We ran transition-state theory on HSE06-D3(BJ)//r2SCAN+rVV10 on butanethiol adsorbed on Si(100)(2×1) saturated with one OH/H pair per dimer (all OH on one side of the row) (slab cell with a surface area of 1.18 nm²) (remark: not checked against measurements) and found that its Arrhenius activation energy of molecular desorption (250 °C) is 0.60 eV, its log10 of the rate constant of molecular desorption in s⁻¹ (150 °C) is 10.6, its log10 of the rate constant of molecular desorption in s⁻¹ (250 °C) is 12.0 and its log10 of the rate constant of molecular desorption in s⁻¹ (350 °C) is 12.9. When Ti_{i} in baddeleyite-type HfO2 (charge +3, spin 1/2, about C1 symmetry, nucleus: Hf with 7 O at 2.02 to 2.28 Å, 3.44 Å from the atom with the most spin) is calculated with DD-PBE0 on HSE06 geometries, the net spin on the atom (in its Voronoi cell) is 0.003 electrons. When zinc- and silicon-codoped wurtzite AlN, with 16.7% and 16.7% of cation sites occupied, respectively ((0001) growth plane, +3% biaxial strain, disorder represented by a single quasi-random Al32Zn8Si8N48 supercell) is calculated with DFT-r2SCAN (remark: not checked against measurements), the lattice constant a is 3.196 Å and the lattice constant c is 4.920 Å. We ran ωB97M(2)//PBE0-D3(BJ) on the gas-phase reaction SnCl(OH)3 → Sn(OH)3 + Cl and found that its bond dissociation enthalpy at 298 K is 367.8 kJ/mol.